Simulation summary

Q: What does PET-OMAD-S (machine-learned potential) give for Hf3MoRu2 in P4/mmm?
A: The mean atomic volume is 16.9 Å3/atom.

Task: estimate the r2SCAN+D3(BJ) result for Sn3Ge2Pb in I-4m2.
Answer: mean atomic volume 31.4 Å3/atom

Task: estimate the TASK result for AuAlS2 in C2.
Answer: m_e* 0.34 mₑ

Q: What does RPA@r2SCAN give for Hf3S3Se2Te in P3m1 (remark: doubtful: it includes the strain energy of another functional's geometry)?
A: The heat of formation is -1.54 eV per atom.